First-principles data

Ta(CH3O)3 adsorbed on the (10-12) facet of TaSi2 with Si as the terminating layer
functional: r2SCAN+rVV10//rev-vdW-DF2
remark: the same calculation in rev-vdW-DF2 missed its lab check; the surface itself rearranges
formation energy relative to Ta(s), CH4(g), H2O(g) and H2(g): -0.33 eV

θ-Al2O3 (space group C2/m), N on O's site next to a vacancy of O, in its lowest form at each charge
functional: DFT-HSE06
remark: not checked against measurements
formation energy relative to the unstrained crystal at -1.5% hydrostatic volume strain, charge -1, Fermi energy at the valence band edge: 28 meV
formation energy relative to the unstrained crystal at +1.5% hydrostatic volume strain, charge -1, Fermi energy at the valence band edge: -34 meV
ΔE_form (-2% biaxial strain, (001) plane, q = -1, E_F at VBM): 31 meV
ΔE_form (+2% biaxial strain, (001) plane, q = -1, E_F at VBM): -49 meV
ΔE^f (q = -1, E_F = E_v, σ ∥ [100], ε = -1%): 45 meV
ΔE^f (q = -1, E_F = E_v, σ ∥ [100], ε = +1%): -49 meV

decomposition of surface-bound CH3CH(CH3)OH to surface-bound CH3C(CH3)OH and hydrogen adatom on Ni(111)
functional: rev-vdW-DF2
remark: not checked against measurements
energy change of the surface reaction, each species adsorbed on its own: 0.13 eV

amorphous HfO2, one Kr atom, at one cell's bottleneck, in a ring of 6 Hf and 6 O atoms, centred 0.51 Å from the nearest atom of the undisturbed glass, closest contact Kr to Hf 2.55 Å, at the transition state
functional: r2SCAN+rVV10
remark: a learned potential made the glass; bonds of the glass change; one of the path's saddles is unconfirmed, so the barrier may be too low; a lower path may be missing
Kr Bader charge: 0.02 e
max. atomic displ. (host atoms): 2.16 angstrom
E_strain (glass): 4.14 eV

InGaZnO4 in the amorphous phase, O atom (bonded to 1 In, 1 Ga and 3 Zn; 3.32 Å from the defect) at an O vacancy holding one H (charge -1; as H on metal; the missing O was bonded to 1 Ga and 3 Zn; nearest metals Zn at 1.8 Å, Zn at 1.9 Å, Zn at 2.0 Å, Ga at 3.0 Å and In at 3.3 Å)
functional: LAK on r2SCAN geometries
remark: such values missed their lab check; a learned potential made the glass; it may ionize in a larger cell; metals trap two of the electrons, and in HSE06 such forms are almost never as stable as charge +1
¹⁷O quadrupole coupling C_Q (eQV_zz/h): 2.75 MHz

GaN, As substitutional on N paired with H in an interstitial position, total magnetic moment 1 μB for q = 0 and 0 μB for q = -1, metastable configuration at q = 0
functional: DFT-HSE06
remark: one charge is never the lowest (negative U); other motions may carry the capture; such barriers missed their lab check, and real ones can be far lower
Marcus hole-capture barrier, q = -1: 0.35 eV

Ag_3/(2×2)-O/Ru(0001) (θ_O = 0.25 ML, O at hcp sites), most stable configuration found, no reaction with the surface
functional: r2SCAN+rVV10
remark: this method missed its lab check; the slab's magnetism may be an artefact
per-atom dissociation energy of the supported cluster into isolated adatoms: 0.20 eV
energy required to detach a single atom from the cluster onto the bare surface as an isolated adatom: 0.43 eV
E/atom above the bulk metal: 0.39 eV
binding energy per atom relative to free atoms (positive = bound): 2.78 eV

gas-phase reaction FeCp2 → FeCp + Cp
functional: PBE0-D3(BJ)
remark: not checked against measurements; a ground state's spin is unsure
BDE at 298 K: 380.7 kJ/mol
entropy of reaction at 298 K and 1 bar: 257 J/(mol K)

amorphous In-Ga-Zn oxide (In:Ga:Zn = 2:1:1), O atom (bonded to 2 In and 1 Ga; 2.68 Å from the defect) at an O vacancy holding two H (charge 0; as two H on metals; the missing O was bonded to 2 Ga and 1 Zn; nearest metals Ga at 1.9 Å, Zn at 1.9 Å, Ga at 2.2 Å, Ga at 2.8 Å and In at 3.6 Å)
functional: DFT-r2SCAN
remark: not checked against measurements; a learned potential made the glass; includes a lasting rearrangement of the glass; with the core hole its sign may differ
initial-state oxygen 1s core-electron binding energy minus its mean value in the film without defects: -0.10 eV
initial-state chemical shift of the O 1s XPS binding energy from the same atom's defect-free value: 0.11 eV

clean W(110), reaction Hf(NEtMe)4 → Hf(NEtMe)3* + NEtMe* (Hf(NEtMe)4 = tetrakis(ethylmethylamido)hafnium) at a full inhibitor layer of 3-hexyne (bound by hexyne → C6H9* + ½ H2; 3.4 per nm²), less one molecule per cell,, 1.48 nm² periodic slab model
functional: rev-vdW-DF2//r2SCAN+rVV10
remark: not checked against measurements; from a constrained structure, not a true saddle
ΔE‡ relative to the separated reactants: 4.14 eV
surface reaction barrier starting from the adsorbed state: 4.98 eV
TS energy on the inhibited surface relative to that on the uninhibited surface, each at its best site: 6.84 eV

amorphous SiBCN with 8% H (modelled as Si28B24N54C8H10), reaction B-N + NH3 → B-NH2 + H-N of one molecule with one B-N bond, at one 1.44 Å bond picked as typical, with the attacked B bonded to 2 N and 1 C, and the leaving N to 2 B and 1 Si at angles of 98° and 129° to the bond
functional: r2SCAN on r2SCAN+rVV10 geometries
remark: the same calculation in r2SCAN+rVV10 missed its lab check on reaction energies; the glass is a bond-switching model; this glass's gap and easiest reactions may be those of defects; the attacked bond doesn't fully break
ΔE_r with respect to the isolated gas molecule and the empty glass host (exothermic if < 0): -0.07 eV

an extra H atom in amorphous MoN, in one cell, at the most stable site, with nearby atoms Mo 1.84, Mo 1.94, Mo 2.24 Å away
functional: DFT-r2SCAN
remark: a learned potential made the glass
H vibrational frequency (frozen host, lowest of three modes): 531 1/cm
middle of the three H normal-mode frequencies in a rigid host: 923 1/cm
H vibrational frequency (frozen host, highest of three modes): 1489 1/cm

Hf0.5Zr0.5O2:(In,Ta) in the polar Pca2₁ phase, on 3.12% and 3.12% of cation sites respectively, σ = 0, Hf15Zr15InTaO64 SQS (one configuration), monodomain, direction 1 = longest axis, direction 3 = +P defined from the fluorite structure
functional: DFT-r2SCAN
remark: not checked against measurements
piezoelectric tensor component e33: -1.41 C m⁻²
piezoelectric tensor component e31: -2.10 C m⁻²
piezoelectric tensor component e32: -1.68 C m⁻²
piezoelectric tensor component e15: -0.33 C m⁻²
piezoelectric tensor component e24: 0.66 C m⁻²

MoO2Cl2* + Si* → MoO2Cl* + SiCl* on Mo(111)
functional: harmonic transition-state theory on rev-vdW-DF2
remark: this method missed its lab check on barriers; a lower minimum than the products' lies just after the saddle
common logarithm of the rate constant of the back reaction in s⁻¹ per site, at 300 °C and unit coverages: 13.1

amorphous Si3N4 with 4.3×10¹⁴ cm⁻² NH2 and 4.3×10¹⁴ cm⁻² NH, tetrakis(ethylmethylamido)hafnium adsorbed on a full inhibitor layer of butanal (bound by butanal → C4H8O*; 0.9 per nm²), at a gas pressure of 10 Pa, in a 1.16 nm² simulation cell
functional: transition-state theory on optB88-vdW//r2SCAN+rVV10
remark: not checked against measurements; crowded by its periodic images; one patch of a glass that a learned potential made; the slab has a lower form; with estimated vibrations
log10 of the equilibrium fractional coverage by the intact molecule at 250 °C, ignoring reactions: -1.3

yttrium–cadmium neutral-atom pair in isolation, lowest electronic state found, relative to the separated-atom limit
functional: scalar-relativistic r2SCAN
remark: not checked against measurements
V(r = 0.3 Å): 11038.3 eV
V(r = 0.35 Å): 7563.2 eV
V(r = 0.4 Å): 5284.7 eV
V(r = 0.45 Å): 3731.9 eV
V(r = 0.5 Å): 2722.3 eV
V(r = 0.6 Å): 1561.7 eV

Si(111), with one H on each top Si atom, etch step (*Si)Si(OH)3 → *Si(OH) + Si(OH)2(g) (Si(OH)2 leaving), 1.15 nm² cell
functional: rev-vdW-DF2//r2SCAN+rVV10
remark: r2SCAN+rVV10 missed its lab check on desorption
reaction energy to separated products: 1.98 eV

LuOs2 (space group P63/mmc), r2SCAN-relaxed structure
functional: DFT-HSE06
ballistic conductance per unit area across the (0001) plane: 0.863 ×10¹⁵ S/m²
ballistic conductance per unit area across the (10-10) plane: 0.483 ×10¹⁵ S/m²
ballistic conductance per unit area across the (11-20) plane: 0.495 ×10¹⁵ S/m²
ballistic conductance per unit area across the (10-11) plane: 0.631 ×10¹⁵ S/m²

layered hexagonal AlN doped with 16.7 cat% B, held flat, epitaxially strained to the (0001) plane of the wurtzite phase at +3% biaxial strain, single Al40B8N48 SQS
functional: DFT (LDA)
remark: not checked against measurements
energy above the wurtzite film: 244.6 meV per formula unit

gas-phase reaction NbO(OMe)3 → NbO(OMe)2 + OMe
functional: PBE0-D3(BJ)
d(Nb-O) to the leaving ligand in the reactant: 1.890 angstrom
sum of Wiberg-Mayer bond orders to the leaving ligand: 0.91
relaxed stretching force constant of the bond being broken: 382 N/m
Bader fragment charge of the leaving ligand before dissociation: -0.58 e
D_e to unrelaxed fragments: 466 kJ/mol

polar o-phase (Pca21) Hf0.5Zr0.5O2 (101) film with 4 layers of metal ions and vacuum on both sides, bare faces, alternately stacked Hf and Zr planes, polar direction parallel to c
functional: r2SCAN on r2SCAN+rVV10 geometries
remark: not checked against measurements; includes the effect of the field from its faces' net charge
surface excess energy per unit area relative to the parent crystal, averaged over both sides: 1.835 J/m2
energy above the bulk monoclinic (P21/c) polymorph: 1108.7 meV per cation

initially bare cubic TaN(100), after replacing 2.6 N per nm² by O, reaction N(surface) + H2O(g) + 1/2 H2(g) → O(surface) + NH3(g), in-plane supercell area: 0.77 nm2
functional: r2SCAN+rVV10
remark: not checked against measurements; a rebuilt layer, which a real surface needn't reach; r2SCAN+rVV10's magnetism here may be an artefact; the starting surface has a lower form
mean energy change of the reaction on going from zero to this coverage: -1.28 eV
mean differential reaction energy over the coverage step from 1.3 per nm² to this coverage: -1.24 eV

O vacancy holding one H in amorphous Ga-Zn oxide (Ga:Zn = 1:5), mean over 6 sites with 4 Zn around the site, Fermi level at the conduction band minimum, against ½O2 and ½H2
functional: DFT-HSE06
remark: a learned potential made the glass; not checked against measurements
formation energy in charge state +1: 3.13 eV

the reaction CH3C(CH2)N* → CH2C(CH2)N* + H* on Al-terminated θ-CuAl2(001)
functional: RPBE//rev-vdW-DF2
remark: the surface itself rearranges
intrinsic activation energy of the surface step, from the adsorbed reactant: 1.13 eV